Computed values

SrTaNiAs2 (F222) by PBEsol+DMFT -> maximum long-time d-shell magnetic moment in the paramagnetic phase 0.082 μB, largest instantaneous d-shell magnetic moment 0.991 μB, quasi-particle mass in units of the bare band mass 1.106
W3VSe8 (P-6m2), I substituting for Se (site 3 of 4), 1 in 24 by PBEsol+DMFT -> maximum long-time d-shell magnetic moment in the paramagnetic phase 0.622 μB, largest instantaneous d-shell magnetic moment 1.914 μB